Calculations on the band of the Si-O stretch of O bonded to Si and Ta (mixed with the Ta-O stretch of O bonded to Si and Ta; one mode per cell) at the reacting site after the step Ta-O-H* + HfCl4 → Ta-O-HfCl3* + HCl (earlier: TaCl5 binds at O-H and loses Cl as HCl, then H2O replaces the grafted group's Cl with OH, releasing HCl (four times)) on α-cristobalite SiO₂(101) with a single-silanol density of 4.9 nm⁻² (1.6 nm² per periodic cell) with DFT-PBEsol (remark: not checked against measurements; the product may have lower forms; rough, from few k-points) yield an infrared intensity (per cell, summed over both in-plane directions) of 44 km/mol.

Calculations on the band of the symmetric Si-O stretch of O bonded to C and Si (the higher in wavenumber of 2 such; one mode per cell) at the reacting site after the step Si-H* + SiPh(OMe)3 → Si-SiPh(OMe)2* + MeOH on H-saturated Si(100)-2×1 (two H per dimer, one on each Si) (1.2 nm² per periodic cell) with DFT-PBEsol (remark: not checked against measurements; the product may have lower forms) yield an infrared intensity (per cell, field normal to the surface) of 0.7 km/mol.